First-principles data

Crystal & Symmetry & System & Functional & Remark & Dissociative adsorption barrier of gas-phase N$_{2}$ (r2SCAN) [eV] \\
\hline
YScCoRuGa$_{2}$ & Pmc2$_{1}$ & (011) slab & the study of a molecule's splitting in DFT (r2SCAN, on a path from the gas that only a learned potential relaxed) & on the second side of (011) & 0.00 \\
β-Mn-type Mo$_{3}$Al$_{2}$C & - & (110) slab & r²SCAN & on (110), with the saddle 0.37 eV below the gas & 0.00 \\